Computed values

| compound | system | functional | remark | result |
|---|---|---|---|---|
| amorphous Al2O3 with 7.2 OH/nm² | reaction C2H3O2* + H2 → AcOH + H* at a full inhibitor layer of acetic acid (bound by AcOH + OH* → C2H3O2* + H2O; 5.4 per nm²), 10 Pa gas pressure, 1.11 nm² cell | transition-state theory on optB88-vdW//r²SCAN+rVV10 | r2SCAN+rVV10 missed its lab check on layers' densities and losses; one patch of a glass that a learned potential made; the reference surface relaxed to a lower form; the slab has a lower form | Arrhenius Ea of the reaction from the adsorbed state at 250 °C 1.42 eV; log10 of the rate constant from the adsorbed state in s⁻¹ at 250 °C -3.4; Arrhenius-form activation energy for release of the gaseous product from the surface at 250 °C 0.58 eV; common logarithm of k_des in s⁻¹ for the volatile product at 250 °C 12.5; log10 of the reactive sticking probability at 250 °C -16.9 |
| amorphous Si3N4 with surface densities of 4.3 NH2 and 4.3 NH per nm² | reaction C6H5S* + H2 → PhSH + H* at a full inhibitor layer of benzenethiol (bound by PhSH + NH2* → C6H5S* + NH3; 3.4 per nm²), 10 Pa gas pressure, 1.16 nm² cell | transition-state theory on optB88-vdW//r²SCAN+rVV10 | r2SCAN+rVV10 missed its lab check on layers' densities and losses; its edge-sharing tetrahedra may be unusually reactive; one patch of a glass that a learned potential made; the slab has a lower form | Arrhenius Ea of the reaction from the adsorbed state at 250 °C 2.16 eV; log10 of the rate constant from the adsorbed state in s⁻¹ at 250 °C -10.3; log10(k_−1/s⁻¹) for the reverse step at 250 °C -5.2; Arrhenius-form activation energy for release of the gaseous product from the surface at 250 °C 0.84 eV; common logarithm of k_des in s⁻¹ for the volatile product at 250 °C 8.7; log10 of the reactive sticking probability at 250 °C -22.9 |
| a-SiO2 surface covered with fluorine at 4.1 atoms/nm² | reaction F* + BuSH → SBu* + HF (BuSH = butanethiol), 10 Pa gas pressure, 1.45 nm² cell | transition-state theory on ωB97M-V//r²SCAN+rVV10 | r2SCAN+rVV10 missed its lab check on sticking probabilities; one patch of a glass that a learned potential made; the slab has a lower form; with estimated vibrations | Arrhenius Ea of the reaction from the adsorbed state at 250 °C 1.96 eV; log10 of the rate constant from the adsorbed state in s⁻¹ at 250 °C -6.5; log10(k_−1/s⁻¹) for the reverse step at 250 °C 3.1; log10 of the reactive sticking probability at 250 °C -17.7 |
| amorphous HfO2 with 6.7 OH/nm² | reaction HfCl4 → HfCl3* + Cl* at a full inhibitor layer of (dimethylamino)trimethylsilane (bound by SiMe3(NMe2) + H* → SiC3H9* + C2H7N; 2.5 per nm²), 10 Pa gas pressure, 1.19 nm² cell | transition-state theory on ωB97M-V//r²SCAN+rVV10 | not checked against measurements; a higher saddle may lie on the way; from a constrained structure, not a true saddle; one patch of a glass that a learned potential made; with estimated vibrations | Arrhenius Ea of the reaction from the adsorbed state at 250 °C 0.30 eV; log10 of the rate constant from the adsorbed state in s⁻¹ at 250 °C 10.5; log10(k_−1/s⁻¹) for the reverse step at 250 °C 8.2; log10 of the gross forward rate per site in s⁻¹ at 250 °C, not corrected for the reverse reaction 4.1 |
| bare TiN(100) | reaction Ru(chd)(CO)3 → C9H7O3Ru* + H* (by C-H scission, on the surface's metal atoms; Ru(chd)(CO)3 = tricarbonyl(1,3-cyclohexadiene)ruthenium) at a full inhibitor layer of acetylacetone (enol) (bound by Hacac → C5H7O2* + ½ H2; 3.4 per nm²), less one molecule per cell,, 1.78 nm² cell, gas at 10 Pa | transition-state theory on optB88-vdW//r²SCAN+rVV10 | not checked against measurements; from a constrained structure, not a true saddle; its electronic state is in doubt; with estimated vibrations | Arrhenius Ea of the reaction from the adsorbed state at 250 °C 2.00 eV; log10 of the rate constant from the adsorbed state in s⁻¹ at 250 °C -7.0 |
| bare Cu(111) | reaction [CH3S]* + HfCl4 → Cl* + [CH3S]HfCl3 at a full inhibitor layer of methanethiol (bound by MeSH → CH3S* + ½ H2; 6.1 per nm²), 1.48 nm² cell, gas at 10 Pa | transition-state theory on rev-vdW-DF2//r²SCAN+rVV10 | not checked against measurements; from a constrained structure, not a true saddle; with estimated vibrations | Arrhenius Ea of the reaction from the adsorbed state at 250 °C 0.59 eV; log10 of the rate constant from the adsorbed state in s⁻¹ at 250 °C 7.4; log10 of the reactive sticking probability at 250 °C -6.4 |
| clean ruthenium (0001) surface | reaction IiPr → C9H15N2* + H* (by C-H scission; IiPr = 1,3-diisopropylimidazol-2-ylidene), 10 Pa gas pressure, 1.01 nm² cell | transition-state theory on rev-vdW-DF2//r²SCAN+rVV10 | this method missed its lab check on sticking probabilities; crowded by its periodic images | Arrhenius Ea of the reaction from the adsorbed state at 250 °C 0.49 eV; log10 of the rate constant from the adsorbed state in s⁻¹ at 250 °C 8.4; log10(k_−1/s⁻¹) for the reverse step at 250 °C 6.5; log10 of the reactive sticking probability at 250 °C 0.0 |
| clean tungsten (110) surface | reaction Mo(NMe2)4 → C8H23MoN4* + H* (by C-H scission; Mo(NMe2)4 = tetrakis(dimethylamido)molybdenum) at a full inhibitor layer of acetylacetone (enol) (bound by Hacac → C5H7O2* + ½ H2; 2.7 per nm²), 10 Pa gas pressure, 1.48 nm² cell | transition-state theory on r²SCAN+rVV10 | not checked against measurements; with estimated vibrations | Arrhenius Ea of the reaction from the adsorbed state at 250 °C 1.62 eV; log10(A / s⁻¹) for the reaction from the adsorbed state at 250 °C 8.6; log10 of the rate constant from the adsorbed state in s⁻¹ at 250 °C -7.0; log10 of the reactive sticking probability at 250 °C -19.6 |